DFT results

compound & symmetry & system & theory & remark & result & lab value \\
\hline
SrSe3 & P-421m, No. 113 & - & PBEsol & - & atomic volume 24.7 Å3/atom & - \\
BaLa2Se3 & P-3m1 & - & r2SCAN+rVV10 & - & atomic volume 30.3 Å3/atom & - \\
hexagonal zinc metatitanate & - & iridium substitutional on titanium, 12.5% Ir substitution & r2SCAN & - & lattice parameter a 5.077 Å; unit cell dimension c 13.92 Å; average bond length at the dopant site (6 nearest neighbors) 2.018 Å; volume change per atom 0.558 % & - \\
magnesium orthosilicate & Cmc21, No. 36 & rhenium substitutional on silicon, 1-in-6 replacement & HSE06 & - & theoretical widest gap in the density of states around EF 2.475 eV; theoretical energy gap between occupied and unoccupied states 2.475 eV; total spin magnetic moment of the cell 3 μB; max. atomic spin moment ms 1.679 μB & undoped Mg2SiO4 (forsterite, Pnma): band gap 8.8 eV (298 K, approximate value) \\
TbAu2Si2(100) surface & I4/mmm, No. 139 & d_slab = 6.4 Å & HSE06 & - & net spin moment 1.27 μB per atom & - \\
1T-TiS2 & P-3m1 & Fe substituting for Ti, 11.1% Fe & r2SCAN+rVV10 & doubtful: the moment doesn't fit the electron count, so bands are partly filled on this k-mesh & total spin magnetic moment of the cell 4.249 μB; max. atomic spin moment ms 3.457 μB & - \\
RuAgCu2 & - & thin (11-20)-oriented layer, approximately 8 Å thick, with Pt on the outermost Ag sites & PBEsol & - & work function 4.87 eV & - \\
ordered Cd0.4Hg0.6Se0.4Te0.6 & Cm, No. 8 & - & CAM-B3LYP & - & theoretical widest gap in the density of states around EF 2.365 eV; theoretical energy gap between occupied and unoccupied states 2.365 eV & - \\